orthorhombic Rb3PO2S2 (space group Pnma) by DFT-HSE06 → calculated least direct gap 4.66 eV